First-principles data

ZrTi3Mn6Si2 (space group P3m1) / DFT-r2SCAN (remark: the magnetic order is undecided) / maximum atomic magnetic moment μ_max 2.53 Bohr magnetons / Js 0.16 T / absolute DOS spin polarization at EF 18 %
CaYTiNbO6 (space group Cc) / DFT-r2SCAN / maximum atomic magnetic moment μ_max 0.59 Bohr magnetons / Js 0.20 T / absolute DOS spin polarization at EF 100 % / energy by which FM order is favored over the best competing order 12 meV per magnetic atom
NiSc2SbO6 (space group R3) / r²SCAN+U+rVV10 (remark: the magnetic order is undecided) / maximum atomic magnetic moment μ_max 1.69 Bohr magnetons / Js 0.10 T / energy by which FM order is favored over the best competing order -9 meV per magnetic atom
Ni9Ge (space group P4/m) / DFT-r2SCAN / maximum atomic magnetic moment μ_max 0.73 Bohr magnetons / Js 0.55 T / absolute DOS spin polarization at EF 67 % / energy by which FM order is favored over the best competing order 35 meV per magnetic atom
Cu3O4 (space group P-1) / r²SCAN+rVV10 / maximum atomic magnetic moment μ_max 0.38 Bohr magnetons / Js 0.00 T / absolute DOS spin polarization at EF 0.00 % / energy by which FM order is favored over the best competing order -7.7 meV per magnetic atom
La2MnTiO6 (space group P21/c) / r²SCAN+U / maximum atomic magnetic moment μ_max 4.18 Bohr magnetons / Js 0.00 T / energy by which FM order is favored over the best competing order -3 meV per magnetic atom
TiCr2Al (space group Fm-3m) / DFT-r2SCAN / maximum atomic magnetic moment μ_max 3.17 Bohr magnetons / Js 0.20 T / absolute DOS spin polarization at EF 97 % / energy by which FM order is favored over the best competing order -112 meV per magnetic atom
La2CuTi4O12 (space group Cmmm) / DFT-HSE06 / maximum atomic magnetic moment μ_max 0.69 Bohr magnetons / Js 0.00 T / energy by which FM order is favored over the best competing order -169 meV per magnetic atom
NaFeO3 (space group C2/m) / DFT-r2SCAN / maximum atomic magnetic moment μ_max 2.31 Bohr magnetons / Js 0.00 T / energy by which FM order is favored over the best competing order -90 meV per magnetic atom
Cs2Fe2HfO3(PO4)2 (space group R3) / DFT-HSE06 / maximum atomic magnetic moment μ_max 3.81 Bohr magnetons / Js 0.00 T / energy by which FM order is favored over the best competing order -10 meV per magnetic atom
chromium(II) chloride (space group Pnnm) / r²SCAN+rVV10 / maximum atomic magnetic moment μ_max 3.39 Bohr magnetons / Js 0.00 T / energy by which FM order is favored over the best competing order -12 meV per magnetic atom; vs experimental value: ordered moment = 3.86 μB (distorted rutile, for Cr)
SrCa2Fe6As6 (space group C2/m) / DFT-r2SCAN / maximum atomic magnetic moment μ_max 2.82 Bohr magnetons / Js 0.00 T / absolute DOS spin polarization at EF 0.00 % / energy by which FM order is favored over the best competing order -173 meV per magnetic atom
Fe3Co2Si2 (space group P-4m2) / DFT-r2SCAN / maximum atomic magnetic moment μ_max 2.85 Bohr magnetons / Js 1.27 T / absolute DOS spin polarization at EF 8 % / energy by which FM order is favored over the best competing order 184 meV per magnetic atom
Zr3Co3GaSi2 (space group Pnma) / DFT-r2SCAN / maximum atomic magnetic moment μ_max 1.17 Bohr magnetons / Js 0.00 T / absolute DOS spin polarization at EF 0.00 % / energy by which FM order is favored over the best competing order -44 meV per magnetic atom
LaNiO2 (space group C2/m) / r²SCAN+U / maximum atomic magnetic moment μ_max 0.92 Bohr magnetons / Js 0.00 T / energy by which FM order is favored over the best competing order -2.7 meV per magnetic atom
Ti2Si2O7 (space group C2/m) / DFT-HSE06 / maximum atomic magnetic moment μ_max 0.71 Bohr magnetons / Js 0.00 T / energy by which FM order is favored over the best competing order -6 meV per magnetic atom
CuNiCoSnS4 (space group I-4) / r²SCAN+rVV10 (remark: the magnetic order is undecided) / maximum atomic magnetic moment μ_max 2.14 Bohr magnetons / Js 0.00 T
Sn2IrO6 (space group Pnnm) / r²SCAN+rVV10 (remark: the magnetic order is undecided) / maximum atomic magnetic moment μ_max 0.45 Bohr magnetons / Js 0.11 T / absolute DOS spin polarization at EF 90 % / energy by which FM order is favored over the best competing order 0.0 meV per magnetic atom
VS3 (space group P21/m) / r²SCAN+rVV10 / maximum atomic magnetic moment μ_max 1.07 Bohr magnetons / Js 0.00 T / energy by which FM order is favored over the best competing order -36 meV per magnetic atom
Ru2WReO8 (space group Pnn2) / DFT-r2SCAN / maximum atomic magnetic moment μ_max 0.36 Bohr magnetons / Js 0.00 T / absolute DOS spin polarization at EF 0.00 % / energy by which FM order is favored over the best competing order -21 meV per magnetic atom
molybdenum iron boride (space group P-6m2) / DFT-r2SCAN / maximum atomic magnetic moment μ_max 3.04 Bohr magnetons / Js 0.00 T / absolute DOS spin polarization at EF 0.00 % / energy by which FM order is favored over the best competing order -120 meV per magnetic atom
MoMn3C (space group P4/mmm) / DFT-r2SCAN / maximum atomic magnetic moment μ_max 4.05 Bohr magnetons / Js 0.54 T / absolute DOS spin polarization at EF 70 % / energy by which FM order is favored over the best competing order -278 meV per magnetic atom
K4FeTe3 (space group Cc) / DFT-r2SCAN (remark: the magnetic order is undecided) / maximum atomic magnetic moment μ_max 3.38 Bohr magnetons / Js 0.03 T / energy by which FM order is favored over the best competing order -3 meV per magnetic atom
Mn7Si2O18 (space group P42/mnm) / r²SCAN+U / maximum atomic magnetic moment μ_max 2.52 Bohr magnetons / Js 0.00 T / energy by which FM order is favored over the best competing order -30 meV per magnetic atom